{"compound": "NiAs-type SnCu", "space_group": "P6_3/mmc, No. 194", "system": "shear strain of +1.5% between the [0001] and [11-20] directions", "method": "DFT (r2SCAN)", "lowest optical phonon at the zone centre (negative if imaginary) [cm⁻¹]": 105.2}
{"compound": "Ca2ZnNi2", "space_group": "Immm, No. 71", "method": "DFT (r2SCAN)", "longest distance from Zn to its first shell of neighbours [Å]": 2.462}
{"compound": "HfTiS3Se", "space_group": "Cm, No. 8", "method": "r²SCAN+D3(BJ)", "lowest optical phonon at the zone centre (negative if imaginary) [cm⁻¹]": 27.31}
{"compound": "B5N3P2", "space_group": "Cm, No. 8", "method": "hybrid DFT (HSE06)", "formation energy [eV/atom]": -0.5}
{"compound": "GeHf3C3Sn", "space_group": "Amm2, No. 38", "method": "DFT (PBEsol)", "formation energy [eV/atom]": 0.3}
{"compound": "HfTa3Pd2Sb6", "space_group": "Fmm2, No. 42", "method": "PET-MAD-S 1.6 (machine-learned potential)", "bulk modulus [GPa]": 123}
{"compound": "Ba2TaSnO6", "space_group": "P4/mmm, No. 123", "method": "MACE-MPA-0 (machine-learned potential)", "remark": "without LO-TO splitting", "highest zone-center phonon frequency [cm-1]": 554}
{"compound": "LaYPdZn", "space_group": "F-43m, No. 216", "method": "PET-MAD-S 1.6 (machine-learned potential)", "shear modulus (Hill average) [GPa]": 16.01, "Young's modulus (Hill average) [GPa]": 44.26, "elastic constant C11 [GPa]": 84.11, "elastic constant C12 [GPa]": 52.20, "elastic constant C44 [GPa]": 16.04, "Poisson's ratio (Hill average)": 0.383}
{"compound": "Ta2O5", "space_group": "Pmmn", "system": "+4.5% biaxial strain in the (001) plane", "method": "DFT (PBEsol)", "mean electronic relative permittivity": 5.500, "long-wavelength refractive index (mean over directions)": 2.345, "expt.": "unstrained Ta2O5 (phase not stated): electronic permittivity 4.84 (from refractive index squared), refractive index 2.27 (at 488 nm)"}
{"compound": "VMoSi3Ge", "space_group": "Cm", "method": "DFT (r2SCAN)", "formation energy [eV/atom]": -0.3}
{"compound": "Cu2In", "space_group": "Cmcm", "system": "+1% biaxial strain in the (001) plane", "method": "hybrid DFT (HSE06)", "theoretical band gap [eV]": 0.0}
{"compound": "Co3IrSb4TeSe3", "space_group": "R3, No. 146", "method": "hybrid DFT (HSE06)", "formation energy [eV/atom]": -0.4}